First-principles data

Ba4US6 (R-3c, no. 167) by r2SCAN+rVV10 => conduction-band effective mass 3.90 m0
Cu2P7 (C2/m, no. 12) by DFT-r2SCAN => conduction-band effective mass 0.91 m0
MgAl2S4 (I-4) by DFT-r2SCAN => conduction-band effective mass 0.46 m0
Cs3TlBr4 (P2/c, no. 13) by r2SCAN+rVV10 => conduction-band effective mass 0.83 m0